Q: What does DFT-r2SCAN give for Ti_Al at the IrAl(110)/α-quartz SiO2(0001) coincidence interface with O-terminated SiO2 (most stable site, one solute atom per 1.27 nm², matched at 10:6 surface cells, rotated by 0°, SiO2 strained by 1.4% and -0.6%) (remark: an idealized interface, with no sites tried inside the SiO2; the partner has distorted; the host has moments that may be an artifact)?
A: The solute-to-nearest-O distance for the Ti solute is 1.82 Å, the QTAIM charge of the Ti solute is 1.97 e and the Voronoi volume VV of solute Ti is 12.8 Å^3.